DFT results

1. (-111)-oriented monoclinic HfO2 after surface hydroxylation (2.3 × 10¹⁴ terminal and 2.3 × 10¹⁴ bridging OH groups/cm²), surface Hf atom (bonded to 7 O; 1.8 Å below the adsorbate-free surface's top heavy atom) beside reacted HCOOH (split into CHO2 (on Hf) and H (on O)), coverage 0.76 per nm²: r2SCAN+rVV10 (remark: other products may be lower) d_min(Hf–O) 2.06 Å, largest bonded Hf–O distance 2.28 Å